crystal & symmetry & system & observed & functional & remark & result \\
\hline
monoclinic Sr2RuCuZn6 & C2/m & - & - & r2SCAN+SOC & - & average DOS within approximately ±0.2 eV of the Fermi level 0.411 states/eV per atom \\
hexagonal ScRhGe & P-62m & [11-20] axis strained uniaxially by +1.6% & - & vdW-DF2 & - & average DOS within approximately ±0.2 eV of the Fermi level 0.433 states/eV per atom \\
Cs4TiVF10 & C2/m & - & - & MACE-MPA-0 (machine-learned potential) & - & lowest optical-branch frequency at the BZ center (negative for an imaginary mode) 16.77 1/cm \\
monoclinic La6Bi3PTe2 & C2/m & in the La6Bi3PSe2 lattice & - & HSE12 & - & average DOS within approximately ±0.4 eV of the Fermi level 0.268 states/eV per atom \\
orthorhombic CZSiS & - & +1.5% [001] uniaxial strain, lateral dimensions fixed & unstrained Cu2ZnSiS4 (orthorhombic, wurtzite-derived, Pmn21): band gap 3.04 eV & DD-r2SCANH & - & theoretical band gap Eg 2.72 eV \\
B2ClBr5 & Pm & at 2 GPa & - & HSE06+D3 & - & unit-cell parameter a 6.154 Å; lattice constant b 6.462 Å; unit-cell edge length c 6.180 Å; volumetric mass density 3.555 g/cm^3; mean distance to the closest neighbouring atom 1.846 Å; minimum distance from B to its nearest neighbors 1.724 Å \\
Ba4SrPbN2Bi2 & Cmmm & - & - & WC & doubtful: it includes the strain energy of another functional's geometry & enthalpy of formation -0.68 eV per atom \\
CsTlSnF6 & P312 & - & - & SevenNet-l3i5 (machine-learned potential) & - & elastic tensor component C44 6.36 GPa; ν (Hill average) 0.356; longitudinal wave velocity of the polycrystalline aggregate 2.271 km s⁻¹; shear sound speed (polycrystalline) 1.073 km s⁻¹; Debye temperature (elastic) 123.6 K \\